At the DFT (PBE) level, Al2Pt2Th (I4/mmm, No. 139) shows a mass per unit volume of 11.51 g/cm^3, an energy relative to competing phases of -17 meV/atom, a cohesive energy per atom of 5.94 eV/atom and a total DOS at the Fermi energy of 0.68 per eV per atom.
According to r2SCAN meta-GGA, lanthanum orthoantimonate (LaSbO4) (C2/c, No. 15) has a mass per unit volume of 6.71 g/cm^3, an energy relative to competing phases of 62 meV/atom and a cohesive energy per atom of 5.49 eV/atom.